Calculated properties

- ScW5 in C2/m: DFT-r2SCAN density of states within about 0.2 eV of the Fermi level 0.651 states/eV per atom, shear modulus (Hill average) 106.5 GPa, Young's modulus (Hill average) 278.2 GPa, Poisson's ratio (Hill average) 0.306, longitudinal speed of sound in a polycrystal 4.847 km/s, transverse speed of sound in a polycrystal 2.563 km/s
- YGaCu₂O₂Se₂ in P4mm: DFT-r2SCAN density 6.312 g/cm³, mean distance to the nearest neighbour 2.269 Å, lattice constant a 3.765 Å, lattice constant c 8.828 Å, mean distance from the Ga site to its 4 nearest neighbours 2.021 Å
- Ag₂FeSnS₄ in Fmm2: rSCAN largest spin moment on one atom 3.283 μB
- TiMnFe₄ in F4̄3m, shear strain of +2.25% between the [001] and [110] directions: DFT-r2SCAN (remark: doubtful) net moment 1.90 μB/atom